DFT results

Bi2Ti4O11 in C2/m, (110) surface, ending in Bi over O, from the bulk band edges
functional: HSE06
electron affinity: 3.32 eV

(001)-oriented BaAg<sub>2</sub>GeS<sub>4</sub> surface in I-42m, outermost layer half a plane of Ag, subsurface 2 S, from the bulk band edges
functional: HSE06
electron affinity: 3.74 eV

K<sub>2</sub>PaF<sub>7</sub> (potassium heptafluoroprotactinate(V)) in C2/c, (001) surface plane, outermost layer half a plane of F, subsurface half a plane of F and F, from the bulk band edges
functional: HSE06
electron affinity: 4.30 eV

(110)-oriented Ca<sub>2</sub>ZnSi<sub>2</sub>O<sub>7</sub> surface in P-42<sub>1</sub>m, outermost layer SiO, subsurface 2 O, from the bulk band edges
functional: HSE06
electron affinity: 1.51 eV